DFT-PBEsol run on cubic YScF6 [#225] finished: modulus of rigidity (Hill average) = 35.32 GPa, E_VRH = 93.19 GPa, C11 = 227.5 GPa, C12 = 15.19 GPa, C44 = 13.17 GPa
DFT-r2SCAN run on tetragonal CoPt8 [#139], external pressure of 5 GPa finished: spin polarization near the Fermi level = -17.49 %, max. atomic spin moment ms = 2.325 μ_B